compound; space group; theory; result; experiment
tetragonal Ni4Pd4CuCd; P4/mmm; r2SCAN; "ρ_calc 10.45 g cm⁻³; energy of cohesion 4.06 eV/atom; D(EF) 0.536 per eV per atom"; -
orthorhombic MnFeB2; Amm2; r2SCAN; "ρ_calc 6.62 g cm⁻³; decomposition energy (negative if stable) -13 meV atom⁻¹; energy of cohesion 5.46 eV/atom; D(EF) 0.35 per eV per atom"; -
rock salt MgPo; -; r2SCAN+rVV10; "ρ_calc 6.81 g cm⁻³; decomposition energy (negative if stable) 34 meV atom⁻¹; energy of cohesion 2.83 eV/atom"; MgPo (NiAs type, P63/mmc): density 6.7 g/cm³ (calculated from lattice parameters)
CoHfS3; P21/m; r2SCAN+rVV10; "ρ_calc 5.35 g cm⁻³; decomposition energy (negative if stable) 33 meV atom⁻¹; energy of cohesion 5.43 eV/atom"; -
Ruddlesden–Popper Sr3Ti2O7; I4/mmm; r2SCAN; "ρ_calc 5.05 g cm⁻³; decomposition energy (negative if stable) -2 meV atom⁻¹; energy of cohesion 6.28 eV/atom"; -
monoclinic Cu3MgAl2O6; C2/m; r2SCAN; "ρ_calc 4.90 g cm⁻³; decomposition energy (negative if stable) 28 meV atom⁻¹; energy of cohesion 5.26 eV/atom; D(EF) 0.11 per eV per atom"; -
rhombohedral Ba4SnIr2O12; R-3m; r2SCAN; "ρ_calc 7.74 g cm⁻³; decomposition energy (negative if stable) 14 meV atom⁻¹; energy of cohesion 5.19 eV/atom"; -
tetragonal V8Rh; I4/mmm; r2SCAN; "ρ_calc 7.13 g cm⁻³; decomposition energy (negative if stable) 2 meV atom⁻¹; energy of cohesion 4.95 eV/atom; D(EF) 1.14 per eV per atom"; -
rhombohedral Ni2HfZrS6; R3; r2SCAN+rVV10; "ρ_calc 5.13 g cm⁻³; decomposition energy (negative if stable) 96 meV atom⁻¹; energy of cohesion 5.28 eV/atom"; -
AlSiNSeF2; C2; r2SCAN+rVV10; "ρ_calc 3.46 g cm⁻³; decomposition energy (negative if stable) 99 meV atom⁻¹; energy of cohesion 5.20 eV/atom"; -
Ca10Ni29H34; P4/mmm; r2SCAN; "ρ_calc 5.31 g cm⁻³; decomposition energy (negative if stable) 27 meV atom⁻¹; energy of cohesion 3.56 eV/atom; D(EF) 0.42 per eV per atom"; -
rhombohedral ZnMoN2; R3m; r2SCAN; "ρ_calc 7.53 g cm⁻³; decomposition energy (negative if stable) 8 meV atom⁻¹; energy of cohesion 4.60 eV/atom"; -
triclinic MgZrAs2Se6; P-1; r2SCAN+rVV10; "ρ_calc 5.09 g cm⁻³; decomposition energy (negative if stable) 35 meV atom⁻¹; energy of cohesion 3.82 eV/atom"; -
orthorhombic HfTa2O7; Ima2; r2SCAN+rVV10; "ρ_calc 8.94 g cm⁻³; decomposition energy (negative if stable) 41 meV atom⁻¹; energy of cohesion 7.64 eV/atom"; -
Y2Fe2GaGe3; Amm2; r2SCAN; "ρ_calc 6.61 g cm⁻³; decomposition energy (negative if stable) 20 meV atom⁻¹; energy of cohesion 4.56 eV/atom; D(EF) 0.29 per eV per atom"; -
cubic Ca3Sc; I-43m; r2SCAN; "ρ_calc 1.81 g cm⁻³; decomposition energy (negative if stable) 133 meV atom⁻¹; energy of cohesion 2.44 eV/atom; D(EF) 0.86 per eV per atom"; -
rock salt MgO; -; r2SCAN+rVV10; "ρ_calc 3.62 g cm⁻³; energy of cohesion 5.36 eV/atom"; density 3.6 g/cm³ (periclase, 298 K), cohesive energy 1000 kJ/mol, or 5.182 eV per atom (enthalpy of atomization)
triclinic Gd2V2O7; P-1; r2SCAN+U; "ρ_calc 6.14 g cm⁻³; decomposition energy (negative if stable) 80 meV atom⁻¹"; -
monoclinic Pb2ZrO5; P21/c; r2SCAN+rVV10; "ρ_calc 8.55 g cm⁻³; decomposition energy (negative if stable) 41 meV atom⁻¹"; -
monoclinic Ca2CuIn; C2/m; r2SCAN; "ρ_calc 3.82 g cm⁻³; decomposition energy (negative if stable) 58 meV atom⁻¹; energy of cohesion 2.93 eV/atom; D(EF) 0.61 per eV per atom"; -
hexagonal Cu3MnGa2Rh2O9; P-6m2; r2SCAN+U; "ρ_calc 6.38 g cm⁻³; decomposition energy (negative if stable) 65 meV atom⁻¹"; -
monoclinic Sr5Sn2Ge; P21/c; r2SCAN; "ρ_calc 4.14 g cm⁻³; decomposition energy (negative if stable) 98 meV atom⁻¹; energy of cohesion 3.07 eV/atom; D(EF) 0.10 per eV per atom"; -
KGa3Te8Cl12; R32; r2SCAN+rVV10; "ρ_calc 3.65 g cm⁻³; decomposition energy (negative if stable) 10 meV atom⁻¹; energy of cohesion 2.90 eV/atom"; -
Cu2CTe3; P-3m1; r2SCAN+rVV10; "ρ_calc 5.91 g cm⁻³; decomposition energy (negative if stable) 61 meV atom⁻¹; energy of cohesion 3.90 eV/atom; D(EF) 0.33 per eV per atom"; -
triclinic Ba2MnAlN3; P1; r2SCAN; "ρ_calc 4.40 g cm⁻³; decomposition energy (negative if stable) 265 meV atom⁻¹; energy of cohesion 4.36 eV/atom"; -
Bi2CoSnO6; C2/c; r2SCAN+U+rVV10; "ρ_calc 8.74 g cm⁻³; decomposition energy (negative if stable) 31 meV atom⁻¹"; -
monoclinic AuGeNbO5; P21/c; r2SCAN; "ρ_calc 6.86 g cm⁻³; decomposition energy (negative if stable) 57 meV atom⁻¹; energy of cohesion 5.40 eV/atom"; -
triclinic Pb4Fe3InO4(BO3)4; P-1; r2SCAN+U+rVV10; "ρ_calc 6.55 g cm⁻³; decomposition energy (negative if stable) 7 meV atom⁻¹"; -
tetragonal AlWO5; P4/nmm; r2SCAN+rVV10; "ρ_calc 5.49 g cm⁻³; decomposition energy (negative if stable) 227 meV atom⁻¹; energy of cohesion 6.08 eV/atom; D(EF) 0.28 per eV per atom"; -
rhombohedral V3Te2Se; R-3m; r2SCAN+rVV10; "ρ_calc 6.37 g cm⁻³; decomposition energy (negative if stable) 65 meV atom⁻¹; energy of cohesion 4.46 eV/atom"; -
As6F6; R-3m; r2SCAN+rVV10; "ρ_calc 3.88 g cm⁻³; decomposition energy (negative if stable) 269 meV atom⁻¹; energy of cohesion 3.23 eV/atom"; -
triclinic InReS3; P-1; r2SCAN+rVV10; "ρ_calc 6.06 g cm⁻³; decomposition energy (negative if stable) 23 meV atom⁻¹; energy of cohesion 4.64 eV/atom"; -